DFT results

Formula  Case  Theory  Remark  Initial-state indium 1s core-electron binding energy minus its mean value in the film without defects [eV]  Initial-state chemical shift of the In 1s XPS binding energy from the same atom's defect-free value [eV]
amorphous In-Ga-Zn-O (In:Ga:Zn = 3:2:1)  In atom (bonded to 5 O and 1 H; to 6 O without the defect; 2.23 Å from the defect) at an O vacancy holding one H (charge +1; as H on metal; the missing O was bonded to 3 In and 1 Ga; nearest metals In at 2.1 Å, In at 2.3 Å, In at 2.3 Å, Ga at 2.4 Å and Ga at 3.7 Å)  DFT-r2SCAN  not checked against measurements; a learned potential made the glass; without the cell's charged background, about 0.2 eV higher per unit of positive charge; with the core hole its sign may differ  0.18  0.39
amorphous In-Zn-O with In:Zn = 2:1  In atom (with a share of the trapped electrons; neighbours O at 2.15, 2.23, 2.25 and 2.37 Å; nearest metal In at 3.02 Å; 3.83 Å from the defect) at interstitial H (charge -1; as a hydroxyl; nearest metals In at 2.6 Å, In at 2.8 Å, In at 2.8 Å, In at 2.8 Å and In at 3.2 Å)  DFT-r2SCAN  not checked against measurements; a learned potential made the glass; it may ionize in a larger cell; metals trap two of the electrons, and in HSE06 such forms are almost never as stable as charge +1; includes a lasting rearrangement of the glass; without the cell's charged background, about 0.2 eV higher per unit of positive charge; with the core hole its sign may differ  0.57  0.16
amorphous In-Ga-Zn oxide (In:Ga:Zn = 2:1:3)  In atom (bonded to 6 O; 3.91 Å from the defect) at an O vacancy holding one H (charge +1; as H on metal; the missing O was bonded to 2 In, 1 Ga and 1 Zn; nearest metals Ga at 1.7 Å, In at 2.2 Å, In at 2.5 Å, Zn at 2.5 Å and Ga at 3.2 Å)  DFT-r2SCAN  not checked against measurements; a learned potential made the glass; without the cell's charged background, about 0.2 eV higher per unit of positive charge; with the core hole its sign may differ  0.18  0.02
amorphous In-Zn-O with In:Zn = 1:2  In atom (bonded to 4 O and 1 H; to 6 O without the defect; 1.77 Å from the defect) at an O vacancy holding one H (charge -1; as H on metal; the missing O was bonded to 3 In and 2 Zn; nearest metals In at 1.8 Å, Zn at 2.1 Å, In at 2.3 Å, In at 2.8 Å and Zn at 2.9 Å)  DFT-r2SCAN  not checked against measurements; a learned potential made the glass; it may ionize in a larger cell; metals trap two of the electrons, and in HSE06 such forms are almost never as stable as charge +1; without the cell's charged background, about 0.2 eV higher per unit of positive charge; with the core hole its sign may differ  0.89  0.99
amorphous In-Ga oxide (In:Ga = 2:1)  In atom (bonded to 5 O; to 6 O without the defect; 3.95 Å from the defect) at an O vacancy holding one H (charge +1; as H on metal; the missing O was bonded to 4 In; nearest metals In at 2.2 Å, In at 2.2 Å, In at 2.5 Å, In at 2.6 Å and Ga at 3.6 Å)  DFT-r2SCAN  not checked against measurements; a learned potential made the glass; without the cell's charged background, about 0.2 eV higher per unit of positive charge; with the core hole its sign may differ  0.00  0.06
amorphous In₂O₃ (a-In₂O₃)  In atom (bonded to 6 O; 2.85 Å from the defect) at interstitial H (charge -1; as a hydroxyl; nearest metals In at 2.5 Å, In at 2.7 Å, In at 2.8 Å, In at 2.9 Å and In at 2.9 Å)  DFT-r2SCAN  not checked against measurements; a learned potential made the glass; it may ionize in a larger cell; metals trap two of the electrons, and in HSE06 such forms are almost never as stable as charge +1; includes a lasting rearrangement of the glass; without the cell's charged background, about 0.2 eV higher per unit of positive charge; with the core hole its sign may differ  0.06  -0.01
amorphous InGaZnO4 (cooled at 3 K/ps)  In atom (bonded to 5 O; 3.78 Å from the defect) at an O vacancy with one H 2.4 Å away (charge -1; as H on metal; the missing O was bonded to 2 Ga and 1 Zn; the metals nearest to the vacant site are Zn at 1.4 Å, Ga at 1.4 Å, Ga at 2.0 Å, Zn at 3.4 Å and Zn at 3.7 Å)  DFT-r2SCAN  not checked against measurements; a learned potential made the glass; it may ionize in a larger cell; metals trap two of the electrons, and in HSE06 such forms are almost never as stable as charge +1; without the cell's charged background, about 0.2 eV higher per unit of positive charge; with the core hole its sign may differ  -0.02  0.10
amorphous In-Ga oxide (In:Ga = 3:1)  In atom (bonded to 5 O and 1 H; to 6 O without the defect; 2.32 Å from the defect) at an O vacancy holding one H (charge +1; as H on metal; the missing O was bonded to 3 In and 1 Ga; nearest metals Ga at 1.8 Å, In at 2.2 Å, In at 2.3 Å, In at 2.8 Å and Ga at 3.4 Å)  DFT-r2SCAN  not checked against measurements; a learned potential made the glass; without the cell's charged background, about 0.2 eV higher per unit of positive charge; with the core hole its sign may differ  0.11  0.34
amorphous In-Ga-Zn oxide (In:Ga:Zn = 4:1:1)  In atom (bonded to 5 O; to 6 O without the defect; 2.16 Å from the defect) at an O vacancy holding one H (charge -1; as H on metal; the missing O was bonded to 2 In, 1 Ga and 1 Zn; nearest metals Zn at 2.0 Å, In at 2.2 Å, In at 2.3 Å, Ga at 2.5 Å and Ga at 3.3 Å)  DFT-r2SCAN  not checked against measurements; a learned potential made the glass; it may ionize in a larger cell; metals trap two of the electrons, and in HSE06 such forms are almost never as stable as charge +1; without the cell's charged background, about 0.2 eV higher per unit of positive charge; with the core hole its sign may differ  0.35  0.30
amorphous In-Zn-O with In:Zn = 5:1  In atom (bonded to 4 O and 1 H; to 5 O without the defect; 2.37 Å from the defect) at an O vacancy with one H 2.1 Å away (charge -1; as H on metal; the missing O was bonded to 3 In; the metals nearest to the vacant site are In at 1.7 Å, In at 1.8 Å, In at 2.2 Å, In at 3.6 Å and In at 3.9 Å)  DFT-r2SCAN  not checked against measurements; a learned potential made the glass; the structure isn't a minimum in HSE06; metals trap two of the electrons, and in HSE06 such forms are almost never as stable as charge +1; without the cell's charged background, about 0.2 eV higher per unit of positive charge; with the core hole its sign may differ  0.39  0.13
amorphous In-Ga-O with In:Ga = 1:2  In atom (with a share of the trapped electrons; neighbours O at 2.14, 2.15, 2.18 and 2.32 Å; nearest metal Ga at 2.68 Å; 4.67 Å from the defect) at an O vacancy holding one H (charge -1; as H on metal; the missing O was bonded to 3 Ga; nearest metals Ga at 2.0 Å, Ga at 2.0 Å, Ga at 2.6 Å, In at 3.2 Å and Ga at 3.3 Å)  DFT-r2SCAN  not checked against measurements; a learned potential made the glass; metals trap two of the electrons, and in HSE06 such forms are almost never as stable as charge +1; without the cell's charged background, about 0.2 eV higher per unit of positive charge; with the core hole its sign may differ  -0.17  0.10
amorphous In-Ga-Zn oxide (In:Ga:Zn = 3:1:1)  In atom (neighbours O at 2.13, 2.13, 2.20, 2.30 and 2.40 Å; H at 1.86 Å; nearest metal Ga at 2.93 Å; 1.86 Å from the defect) at an O vacancy with one H 2.8 Å away (charge -1; as H on metal; the missing O was bonded to 3 In; the metals nearest to the vacant site are In at 1.6 Å, In at 1.8 Å, In at 2.3 Å, In at 3.2 Å and Ga at 3.6 Å)  DFT-r2SCAN  not checked against measurements; a learned potential made the glass; it may ionize in a larger cell; metals trap two of the electrons, and in HSE06 such forms are almost never as stable as charge +1; without the cell's charged background, about 0.2 eV higher per unit of positive charge; with the core hole its sign may differ  0.30  -0.15
amorphous In-Ga-O with In:Ga = 1:5  In atom (bonded to 5 O; 3.12 Å from the defect) at interstitial H (charge -1; as a hydroxyl; nearest metals Ga at 2.6 Å, Ga at 2.7 Å, Ga at 2.8 Å, Ga at 2.9 Å and Ga at 3.0 Å)  DFT-r2SCAN  not checked against measurements; a learned potential made the glass; metals trap two of the electrons, and in HSE06 such forms are almost never as stable as charge +1; includes a lasting rearrangement of the glass; without the cell's charged background, about 0.2 eV higher per unit of positive charge; with the core hole its sign may differ  0.23  -0.13
amorphous In-Ga-Zn-O (In:Ga:Zn = 1:2:1)  In atom (neighbours O at 2.09, 2.17, 2.18, 2.19 and 2.25 Å; nearest metal Ga at 3.06 Å; 3.38 Å from the defect) at interstitial H (charge +1; as a hydroxyl; nearest metals Ga at 2.4 Å, Ga at 2.5 Å, In at 2.6 Å, Ga at 2.7 Å and In at 3.0 Å)  DFT-r2SCAN  not checked against measurements; a learned potential made the glass; without the cell's charged background, about 0.2 eV higher per unit of positive charge; with the core hole its sign may differ  0.69  0.35
amorphous In-Ga-O with In:Ga = 1:1  In atom (bonded to 5 O; 3.64 Å from the defect) at an O vacancy (charge +2; the missing O was bonded to 1 In and 2 Ga; nearest metals Ga at 1.9 Å, Ga at 2.1 Å, In at 2.4 Å, In at 3.4 Å and In at 3.6 Å)  DFT-r2SCAN  not checked against measurements; a learned potential made the glass; without the cell's charged background, about 0.2 eV higher per unit of positive charge; with the core hole its sign may differ  0.38  0.08
amorphous In-Ga-Zn-O (In:Ga:Zn = 2:1:1)  In atom (bonded to 5 O; 3.22 Å from the defect) at an O vacancy holding one H (charge -1; as H on metal; the missing O was bonded to 1 In, 2 Ga and 1 Zn; nearest metals Ga at 1.6 Å, Ga at 1.6 Å, Zn at 2.1 Å, In at 2.1 Å and In at 3.7 Å)  DFT-r2SCAN  not checked against measurements; a learned potential made the glass; it may ionize in a larger cell; metals trap two of the electrons, and in HSE06 such forms are almost never as stable as charge +1; without the cell's charged background, about 0.2 eV higher per unit of positive charge; with the core hole its sign may differ  0.34  -0.06